We ran r2SCAN+rVV10 with HSE06 band edges on interstitial Mg in cristobalite-like GeSe2 (space group I-42d) (in the growth that favours it most, with chemical potentials relative to the elements of -2.6 eV for Mg) (remark: a lower state may be missing; not checked against measurements) and found that its formation energy E_f of the defect with charge +2 for a Fermi level at the top of the valence band is -0.88 eV, its formation energy E_f of the defect with charge 0 for a Fermi level at the top of the valence band is 1.86 eV and its ΔH_f (E_F = E_VBM + E_g/2) is 1.50 eV. We ran r2SCAN with HSE06 band edges + a polaron self-interaction correction on Al-site B (BAl) in normal spinel MgAl2O4 (dopant-favourable growth limit, (Δμ_B, Δμ_Al) = (-5.1, -6.71) eV with respect to the elements) (remark: not checked against measurements) and found that its formation energy E_f of the defect with charge +1 for a Fermi level at the top of the valence band is 0.83 eV. When Al-site P (PAl) in α-Al2O3 (space group R-3c, no. 167) (dopant-favourable growth limit, (Δμ_P, Δμ_Al) = (0, -2.95) eV with respect to the elements) is calculated with r2SCAN with HSE06 band edges (remark: an unsure finite-size correction; not checked against measurements), the formation energy E_f of the defect with charge -3 for a Fermi level at the top of the valence band is 24.79 eV and the formation energy E_f of the defect with charge -4 for a Fermi level at the top of the valence band is 32.03 eV. When Al-site Ru (RuAl) in ordered Ga0.125Al0.875N (space group Cm, no. 8) (chemically ordered alloy, 4b position with a first shell of 4 N at a mean radius of 1.89 Å, each μ fixed at its elemental-phase value) is calculated with HSE06 (remark: a hybrid suits this metal reservoir poorly; not checked against measurements), the formation energy E_f of the defect with charge -2 for a Fermi level at the top of the valence band is 14.07 eV. When Ga-site C (CGa) in wurtzite GaN (dopant-favourable growth limit, (Δμ_C, Δμ_Ga) = (0, -0.27) eV with respect to the elements) is calculated with r2SCAN with HSE06 band edges (remark: not checked against measurements), the formation energy E_f of the defect with charge +1 for a Fermi level at the top of the valence band is 2.65 eV, the formation energy E_f of the defect with charge -1 for a Fermi level at the top of the valence band is 9.42 eV and the ΔH_f (E_F = E_VBM + E_g/2) is 4.25 eV. When interstitial Mg in B-Ta2O5 (space group C2/c) (in the growth that favours it most, with chemical potentials relative to the elements of -2.29 eV for Mg) is calculated with r2SCAN with HSE06 band edges (remark: a lower state may be missing; not checked against measurements), the formation energy E_f of the defect with charge +2 for a Fermi level at the top of the valence band is -6.99 eV and the ΔH_f (E_F = E_VBM + E_g/2) is -2.25 eV. When interstitial O (O_i) in 2H-MoSe2 (best-case growth conditions for incorporation, μ_O = -2.11 eV with the elemental standard state as zero) is calculated with r2SCAN+rVV10 with HSE06 band edges (remark: a lower state may be missing; not checked against measurements), the formation energy E_f of the defect with charge +2 for a Fermi level at the top of the valence band is 3.04 eV, the formation energy E_f of the defect with charge 0 for a Fermi level at the top of the valence band is 2.17 eV, the formation energy E_f of the defect with charge -1 for a Fermi level at the top of the valence band is 3.49 eV and the ΔH_f (E_F = E_VBM + E_g/2) is 2.17 eV. When interstitial As (As_i) in alpha-quartz SiO2 (space group P3221, no. 154) (chemical potentials referenced to the elemental phases) is calculated with HSE06 (remark: a lower state may be missing; not checked against measurements), the formation energy E_f of the defect with charge -1 for a Fermi level at the top of the valence band is 10.91 eV, the formation energy E_f of the defect with charge -2 for a Fermi level at the top of the valence band is 17.80 eV and the formation energy E_f of the defect with charge -3 for a Fermi level at the top of the valence band is 24.97 eV. When interstitial Cr in α-AlF3 (space group R-3c) (with the pure elements as reservoirs) is calculated with HSE06 (remark: a lower state may be missing; the guest may have taken a host atom's site; a hybrid suits this metal reservoir poorly; not checked against measurements), the formation energy E_f of the defect with charge +3 for a Fermi level at the top of the valence band is -12.12 eV, the formation energy E_f of the defect with charge -1 for a Fermi level at the top of the valence band is 15.55 eV and the formation energy E_f of the defect with charge -2 for a Fermi level at the top of the valence band is 26.03 eV. We ran r2SCAN with HSE06 band edges on Ni on In's site in wurtzite InN (space group P63mc) (with chemical potentials relative to the elements of -0.6 eV for Ni and 0 eV for In) (remark: an unsure finite-size correction; not checked against measurements) and found that its formation energy E_f of the defect with charge +3 for a Fermi level at the top of the valence band is 2.24 eV, its formation energy E_f of the defect with charge +1 for a Fermi level at the top of the valence band is 2.84 eV, its formation energy E_f of the defect with charge 0 for a Fermi level at the top of the valence band is 2.74 eV, its formation energy E_f of the defect with charge -1 for a Fermi level at the top of the valence band is 4.29 eV and its ΔH_f (E_F = E_VBM + E_g/2) is 2.74 eV. We ran r2SCAN with HSE06 band edges on C on N's site in Ta3N5 (space group Cmcm) (on the 4c site with 4 Ta neighbours at a mean 2.14 Å, with chemical potentials relative to the elements of 0 eV for C and -1.02 eV for N) (remark: not checked against measurements) and found that its formation energy E_f of the defect with charge +4 for a Fermi level at the top of the valence band is -2.29 eV. We ran HSE06 on Zr-site Ru (RuZr) in monoclinic ZrO2 (space group P21/c, no. 14) (chemical potentials referenced to the elemental phases) (remark: a hybrid suits this metal reservoir poorly; not checked against measurements) and found that its formation energy E_f of the defect with charge -2 for a Fermi level at the top of the valence band is 15.59 eV and its formation energy E_f of the defect with charge -4 for a Fermi level at the top of the valence band is 25.66 eV. We ran r2SCAN+rVV10 with HSE06 band edges on interstitial Ru (Ru_i) in 2H-MoS2 (space group P63/mmc, no. 194) (best-case growth conditions for incorporation, μ_Ru = 0 eV with the elemental standard state as zero) (remark: a lower state may be missing; not checked against measurements) and found that its formation energy E_f of the defect with charge +2 for a Fermi level at the top of the valence band is 1.92 eV, its formation energy E_f of the defect with charge +1 for a Fermi level at the top of the valence band is 2.37 eV, its formation energy E_f of the defect with charge 0 for a Fermi level at the top of the valence band is 2.74 eV, its formation energy E_f of the defect with charge -1 for a Fermi level at the top of the valence band is 3.56 eV, its formation energy E_f of the defect with charge -2 for a Fermi level at the top of the valence band is 4.78 eV and its ΔH_f (E_F = E_VBM + E_g/2) is 2.74 eV. We ran r2SCAN with HSE06 band edges on interstitial Fe in beta-Ga2O3 (space group C2/m) (in the growth that favours it most, with chemical potentials relative to the elements of 0 eV for Fe) (remark: a lower state may be missing; an unsure finite-size correction; not checked against measurements) and found that its formation energy E_f of the defect with charge +5 for a Fermi level at the top of the valence band is -5.73 eV, its formation energy E_f of the defect with charge +4 for a Fermi level at the top of the valence band is -5.73 eV, its formation energy E_f of the defect with charge +3 for a Fermi level at the top of the valence band is -5.18 eV and its ΔH_f (E_F = E_VBM + E_g/2) is 1.12 eV. We ran r2SCAN+rVV10 with HSE06 band edges on Zr on Mo's site in 2H-MoTe2 (space group P63/mmc) (in the growth that favours it most, with chemical potentials relative to the elements of -2.87 eV for Zr and -0.6 eV for Mo) (remark: not checked against measurements) and found that its formation energy E_f of the defect with charge 0 for a Fermi level at the top of the valence band is 1.14 eV, its formation energy E_f of the defect with charge -1 for a Fermi level at the top of the valence band is 1.54 eV, its formation energy E_f of the defect with charge -2 for a Fermi level at the top of the valence band is 2.22 eV and its ΔH_f (E_F = E_VBM + E_g/2) is 0.94 eV. We ran HSE06 on Co on Al's site in YAl3N4 (space group Cm) (an ordered alloy, on the 2a site with 4 N neighbours at a mean 1.96 Å, with the pure elements as reservoirs) (remark: a hybrid suits this metal reservoir poorly; not checked against measurements) and found that its formation energy E_f of the defect with charge -3 for a Fermi level at the top of the valence band is 12.18 eV. We ran r2SCAN with HSE06 band edges on Ti-site Be (BeTi) in rutile TiO2 (dopant-favourable growth limit, (Δμ_Be, Δμ_Ti) = (-4.85, -7.76) eV with respect to the elements) (remark: not checked against measurements) and found that its formation energy E_f of the defect with charge +2 for a Fermi level at the top of the valence band is 1.83 eV, its formation energy E_f of the defect with charge +1 for a Fermi level at the top of the valence band is 2.84 eV, its formation energy E_f of the defect with charge 0 for a Fermi level at the top of the valence band is 4.28 eV, its formation energy E_f of the defect with charge -2 for a Fermi level at the top of the valence band is 5.22 eV and its ΔH_f (E_F = E_VBM + E_g/2) is 1.84 eV. We ran r2SCAN with HSE06 band edges on B-site Si (SiB) in BN (space group F-43m, no. 216) (dopant-favourable growth limit, (Δμ_Si, Δμ_B) = (0, -0.4) eV with respect to the elements) (remark: not checked against measurements) and found that its formation energy E_f of the defect with charge +1 for a Fermi level at the top of the valence band is -0.45 eV, its formation energy E_f of the defect with charge -1 for a Fermi level at the top of the valence band is 11.19 eV and its ΔH_f (E_F = E_VBM + E_g/2) is 2.44 eV. When interstitial Ni (Ni_i) in cuprite (Cu2O) (best-case growth conditions for incorporation, μ_Ni = -0.84 eV with the elemental standard state as zero) is calculated with r2SCAN with HSE06 band edges (remark: a lower state may be missing; not checked against measurements), the formation energy E_f of the defect with charge +1 for a Fermi level at the top of the valence band is 2.04 eV, the formation energy E_f of the defect with charge 0 for a Fermi level at the top of the valence band is 2.96 eV and the ΔH_f (E_F = E_VBM + E_g/2) is 2.96 eV. When O-site Se (SeO) in ZnInGaO4 (space group R3m, no. 160) (3a site coordinated by 1 Ga and 3 Zn, average neighbour distance 1.98 Å, at the chemical potentials giving the lowest formation energy, μ_Se = 0 eV and μ_O = -1.58 eV referenced to the elements) is calculated with r2SCAN with HSE06 band edges (remark: an unsure finite-size correction; a lower state may be missing; not checked against measurements), the formation energy E_f of the defect with charge +6 for a Fermi level at the top of the valence band is -3.77 eV. We ran r2SCAN with HSE06 band edges on Hf-site Zr (ZrHf) in ferroelectric orthorhombic HfO2 (dopant-favourable growth limit, (Δμ_Zr, Δμ_Hf) = (-0.41, -0.51) eV with respect to the elements) (remark: not checked against measurements) and found that its formation energy E_f of the defect with charge 0 for a Fermi level at the top of the valence band is 0.06 eV, its formation energy E_f of the defect with charge -1 for a Fermi level at the top of the valence band is 5.55 eV, its formation energy E_f of the defect with charge -2 for a Fermi level at the top of the valence band is 11.09 eV, its formation energy E_f of the defect with charge -3 for a Fermi level at the top of the valence band is 16.56 eV, its formation energy E_f of the defect with charge -4 for a Fermi level at the top of the valence band is 21.98 eV and its ΔH_f (E_F = E_VBM + E_g/2) is 0.06 eV. When Ge on S's site in wurtzite CdS (space group P63mc) (in the growth that favours it most, with chemical potentials relative to the elements of 0 eV for Ge and -1.57 eV for S) is calculated with r2SCAN+rVV10 with HSE06 band edges (remark: not checked against measurements), the formation energy E_f of the defect with charge +3 for a Fermi level at the top of the valence band is 0.17 eV, the formation energy E_f of the defect with charge +2 for a Fermi level at the top of the valence band is 0.57 eV, the formation energy E_f of the defect with charge +1 for a Fermi level at the top of the valence band is 1.49 eV, the formation energy E_f of the defect with charge 0 for a Fermi level at the top of the valence band is 2.54 eV, the formation energy E_f of the defect with charge -1 for a Fermi level at the top of the valence band is 4.17 eV and the formation energy E_f of the defect with charge -2 for a Fermi level at the top of the valence band is 6.49 eV. We ran r2SCAN with HSE06 band edges on interstitial Zn in wurtzite BeO (space group P63mc) (in the growth that favours it most, with chemical potentials relative to the elements of 0 eV for Zn) (remark: a lower state may be missing; not checked against measurements) and found that its formation energy E_f of the defect with charge 0 for a Fermi level at the top of the valence band is 11.04 eV, its formation energy E_f of the defect with charge -1 for a Fermi level at the top of the valence band is 19.94 eV and its formation energy E_f of the defect with charge -2 for a Fermi level at the top of the valence band is 27.84 eV. When O-site B (BO) in rocksalt MgO (dopant-favourable growth limit, (Δμ_B, Δμ_O) = (-0.27, -5.95) eV with respect to the elements) is calculated with r2SCAN with HSE06 band edges (remark: not checked against measurements), the formation energy E_f of the defect with charge +1 for a Fermi level at the top of the valence band is 2.78 eV, the formation energy E_f of the defect with charge 0 for a Fermi level at the top of the valence band is 5.40 eV, the formation energy E_f of the defect with charge -1 for a Fermi level at the top of the valence band is 10.43 eV and the formation energy E_f of the defect with charge -2 for a Fermi level at the top of the valence band is 16.48 eV.